hafnon (HfSiO4), Si-on-Hf antisite defect, charge -1, spin 1/2, about C1 symmetry, nucleus: O with 1 Si at 1.59 Å and 1 Hf at 2.08 Å, 2.7 Å from the atom with the most spin by DD-PBE0 on HSE06 geometries => ¹⁷O isotropic hyperfine coupling constant -55.9 MHz, anisotropic ¹⁷O hyperfine coupling constant b (A∥ = a + 2b) -5.04 MHz, ¹⁷O quadrupolar coupling constant CQ -2.67 MHz, Voronoi atomic spin population ρ 0.049 electrons
O1 Zn1, complex formed by a vacant Zn site and a vacant O site, charge +1, spin 1/2, about C1 symmetry, nucleus: O with 3 Zn at 1.88 to 1.90 Å, 3.48 Å from the atom with the most spin by DFT-HSE06 => ¹⁷O isotropic hyperfine coupling constant -3.14 MHz, anisotropic ¹⁷O hyperfine coupling constant b (A∥ = a + 2b) -3.28 MHz, ¹⁷O quadrupolar coupling constant CQ 3.48 MHz, ηQ 0.11, Voronoi atomic spin population ρ 0.018 electrons, Ns↑ − Ns↓ in the atom's PAW sphere 0.001 electrons
α-quartz SiO2 (P3_221), Zn incorporated on the Si sublattice, charge -1, spin 1/2, about C2 symmetry, nucleus: O with 2 Si at 1.61 to 1.62 Å, 2.69 Å from the atom with the most spin, mean of 2 alike by DD-PBE0 on HSE06 geometries => ¹⁷O isotropic hyperfine coupling constant -0.18 MHz, anisotropic ¹⁷O hyperfine coupling constant b (A∥ = a + 2b) -1.03 MHz, ¹⁷O quadrupolar coupling constant CQ -5.49 MHz, Voronoi atomic spin population ρ 0.004 electrons
monoclinic HfO2 (P21/c), N on O's site next to N on O's site, charge +1, spin 1/2, on the O site with 3 Hf at a mean 2.08 Å and the O site with 3 Hf at a mean 2.08 Å, about C1 symmetry, nucleus: O with 4 Hf at 2.15 to 2.26 Å, 5.03 Å from the atom with the most spin by DD-PBE0 on HSE06 geometries => ¹⁷O isotropic hyperfine coupling constant -5.61 MHz, anisotropic ¹⁷O hyperfine coupling constant b (A∥ = a + 2b) -1.16 MHz, ¹⁷O quadrupolar coupling constant CQ -0.84 MHz, Voronoi atomic spin population ρ 0.007 electrons
Ga1 In1 O4 Zn1 (P2/m), complex formed by a vacant Zn site and a vacant O site, Ga and Zn ordered in rows, charge +1, spin 1/2, on the O site with 2 Ga and 2 Zn at a mean 1.99 Å, about C1 symmetry, nucleus: O with 1 Zn at 2.03 Å and 3 In at 2.13 to 2.17 Å, 2.73 Å from the atom with the most spin by PBEsol on HSE06 geometries => ¹⁷O isotropic hyperfine coupling constant 0.64 MHz, anisotropic ¹⁷O hyperfine coupling constant b (A∥ = a + 2b) -11.1 MHz, ¹⁷O quadrupolar coupling constant CQ -0.74 MHz, Voronoi atomic spin population ρ 0.066 electrons
m-ZrO2, Mg incorporated on the Zr sublattice, charge -1, spin 1/2, about C1 symmetry, nucleus: O with 2 Zr at 1.99 to 2.02 Å and 1 Mg at 2.14 Å, 2.76 Å from the atom with the most spin by PBEsol on HSE06 geometries (remark: this charge is never the stable one) => ¹⁷O isotropic hyperfine coupling constant -3.42 MHz, anisotropic ¹⁷O hyperfine coupling constant b (A∥ = a + 2b) -9.40 MHz, ¹⁷O quadrupolar coupling constant CQ 1.27 MHz, Voronoi atomic spin population ρ 0.060 electrons
Hf1 O4 Zr1 (Pc), complex formed by a vacant Zr site and a vacant O site, polar orthorhombic phase, Hf and Zr in alternate (001) planes, charge -1, spin 1/2, on the O site with 1 Hf and 2 Zr at a mean 2.11 Å, about C1 symmetry, nucleus: O with 2 Hf at 2.10 to 2.11 Å and 1 Zr at 2.11 Å, 2.7 Å from the atom with the most spin by r2SCAN on HSE06 geometries (remark: this charge is never the stable one; in a test radical the isotropic part was over 25% off the all-electron value) => ¹⁷O isotropic hyperfine coupling constant -7.29 MHz, anisotropic ¹⁷O hyperfine coupling constant b (A∥ = a + 2b) -4.76 MHz
beta-Ga2O3 (C2/m), N on O's site, charge +2, spin 1/2, on the O site with 3 Ga at a mean 1.91 Å, about C1 symmetry, nucleus: O with 3 Ga at 1.83 to 1.95 Å, 2.65 Å from the atom with the most spin by DFT-HSE06 => ¹⁷O isotropic hyperfine coupling constant -5.61 MHz, anisotropic ¹⁷O hyperfine coupling constant b (A∥ = a + 2b) -3.91 MHz, ¹⁷O quadrupolar coupling constant CQ 5.02 MHz, ηQ 0.63, Voronoi atomic spin population ρ 0.021 electrons, Ns↑ − Ns↓ in the atom's PAW sphere 0.001 electrons